Calculated properties

Formula; Space group; Method; m*h,∥c [mₑ]; Effective hole mass parallel to a [mₑ]
NbRuSr₄O₈; No. 65; r2SCAN; 1.2; 1.3